First-principles data

Compound; Space group; System; Functional; Result
SrCaPd2O6; Amm2; -2.4% uniaxial strain along [010], other dimensions held; MACE-MPA-0 (machine-learned potential); "strain energy per atom 5.590 meV atom⁻¹; σ (uniaxial, tension positive) -6.263 GPa"
F6InSb; C2/m; under uniaxial strain of -3% in the [100] direction; PET-MAD-S 1.6 (machine-learned potential); "strain energy per atom 0.986 meV atom⁻¹; σ (uniaxial, tension positive) -0.615 GPa"
SrCaMg4Al4N8; P1; +2.25% biaxial strain in the (001) plane; SevenNet-l3i5+D3(BJ) (machine-learned potential); "strain energy per atom 9.021 meV atom⁻¹; average in-plane stress (σxx + σyy)/2 (tensile > 0) 5.174 GPa"
KSrCO3F; P-6m2; -3% biaxial strain in the (0001) plane; GGA-PBEsol; "strain energy per atom 13.19 meV atom⁻¹; average in-plane stress (σxx + σyy)/2 (tensile > 0) -4.418 GPa"
Au4Ti; I4/m; biaxially strained by +2% in the (001) plane; HSE; "strain energy per atom 3.362 meV atom⁻¹; average in-plane stress (σxx + σyy)/2 (tensile > 0) 1.495 GPa"
In4Ni3Sn; P4mm; under uniaxial strain of +0.75% in the [110] direction; r²SCAN; "strain energy per atom 0.345 meV atom⁻¹; σ (uniaxial, tension positive) 0.628 GPa"
Cu2GaPdSc4; R-3m; biaxially strained by -1% in the (11-20) plane; PET-OMAD-S (machine-learned potential); "strain energy per atom 1.958 meV atom⁻¹; average in-plane stress (σxx + σyy)/2 (tensile > 0) -1.838 GPa"
AlBPSb; Pm; -3% equibiaxial strain in (001), other strain components zero; PET-OMAD-S (machine-learned potential); "strain energy per atom 22.41 meV atom⁻¹; average in-plane stress (σxx + σyy)/2 (tensile > 0) -6.672 GPa"